Calculated properties

- B4 zinc monoxide, S<sub>O</sub>-Cu<sub>Zn</sub>, charge 0, spin 1/2, about Cs symmetry, nucleus: O with 4 Zn at 1.97 to 1.98 Å, 5.4 Å from the atom with the most spin: HSE (remark: the sign means little, as η is near 1) e²qQ/h for ¹⁷O -0.46 MHz, asymmetry parameter η 0.97
- theta-aluminum(III) oxide, Si<sub>Al</sub>-Si<sub>Al</sub>, charge +1, spin 1/2, on the Al site with 4 O at a mean 1.77 Å and the Al site with 4 O at a mean 1.77 Å, about Cs symmetry, nucleus: O with 1 Si at 1.67 Å and 2 Al at 1.92 Å, 1.67 Å from the atom with the most spin, mean of 2 alike: PBEsol on HSE06 geometries (remark: this charge is never the stable one; the sign means little, as η is near 1) e²qQ/h for ¹⁷O -3.68 MHz